Calculated properties

Crystal  Symmetry  Functional  Remark  Energy relative to the Cmce structure [meV/atom]
Ga-II  I-43d  GGA-PBEsol  doubtful  1.98
ZrTe2  Pa-3  r2SCAN+rVV10  -  280.7
SnBi intermetallic  Pm-3m  PET-OMat-S (machine-learned potential)  -  73.44
cobalt germanide (CoGe2)  I4/mmm  LDA  doubtful: it includes the strain energy of another functional's geometry  363.8